DFT results

With r²SCAN+rVV10, we obtain for CdMg2TeSe2 (space group Pmn2_1, No. 31) a formation enthalpy of -1.1 eV/atom.
With r2SCAN, we obtain for Ti3CO (space group C2/c) a bulk elastic modulus of 187 GPa.